Computed values

| Crystal | System | Functional | Remark | Result |
|---|---|---|---|---|
| methylated a-SiO2 (SiOCH model) with 2.8 Si-CH3 and 1.4 OH per nm² | reaction Si(nBu)(OH)3 → C4H11O3Si* + H* (by O-H scission, opening one of the surface's Si-O bonds; Si(nBu)(OH)3 = butyltrihydroxysilane), in-plane cell area 1.45 nm², pressure of the gas 10 Pa | transition-state theory on HSE06-D3(BJ)//r2SCAN+rVV10 | r2SCAN+rVV10 missed its lab check on sticking probabilities; one patch of a glass that a learned potential made; the slab may have a lower form | Arrhenius activation energy at 250 °C, relative to the adsorbed state 0.78 eV; lg(k/s⁻¹) for the reaction starting from the adsorbed state, 250 °C 4.9; base-10 logarithm of the reverse rate coefficient in s⁻¹ at 250 °C 1.3; log10 of the one-way (forward) rate per site in s⁻¹ at 250 °C, with no reverse reaction 0.3 |
| bare Cu(111) | reaction Ru(dmbd)(CO)3 → Ru(dmbd)(CO)2* + CO* (Ru(dmbd)(CO)3 = tricarbonyl(2,3-dimethylbutadiene)ruthenium) at a full inhibitor layer of ethanol (bound by EtOH → C2H5O* + ½ H2; 4.7 per nm²), 1.48 nm² cell, gas at 10 Pa | transition-state theory on optB88-vdW//r2SCAN+rVV10 | not checked against measurements; from a constrained structure, not a true saddle; the inhibitors move aside, over an unknown barrier; with estimated vibrations | Arrhenius activation energy at 250 °C, relative to the adsorbed state 1.16 eV; lg(k/s⁻¹) for the reaction starting from the adsorbed state, 250 °C -0.1; log10 of the one-way (forward) rate per site in s⁻¹ at 250 °C, with no reverse reaction -10.5 |
| amorphous HfO2 with 6.7 OH per nm² | reaction O-H* + Hf(MeCp)2Me2 → O-Hf(MeCp)2Me* + CH4 (Hf(MeCp)2Me2 = dimethylbis(methylcyclopentadienyl)hafnium) at a full inhibitor layer of (dimethylamino)trimethylsilane (bound by SiMe3(NMe2) + H* → SiC3H9* + C2H7N; 2.5 per nm²), less one molecule per cell,, 1.19 nm² cell, gas at 10 Pa | transition-state theory on rev-vdW-DF2//r2SCAN+rVV10 | not checked against measurements; one patch of a glass that a learned potential made; with estimated vibrations | Arrhenius activation energy at 250 °C, relative to the adsorbed state 1.43 eV; lg(k/s⁻¹) for the reaction starting from the adsorbed state, 250 °C -2.2; log10 of the fraction of impinging molecules that react at 250 °C -13.1 |
| pristine Ru(0001) | reaction RuCpEt(CO)2 → C9H9O2Ru* + H* (by C-H scission; RuCpEt(CO)2 = dicarbonyl(cyclopentadienyl)(ethyl)ruthenium), in-plane cell area 1.01 nm², pressure of the gas 10 Pa | transition-state theory on rev-vdW-DF2//r2SCAN+rVV10 | this method missed its lab check on sticking probabilities; a lower path may exist; with estimated vibrations | Arrhenius activation energy at 250 °C, relative to the adsorbed state 0.06 eV; lg(k/s⁻¹) for the reaction starting from the adsorbed state, 250 °C 12.3; base-10 logarithm of the reverse rate coefficient in s⁻¹ at 250 °C 7.1; log10 of the fraction of impinging molecules that react at 250 °C 0.0 |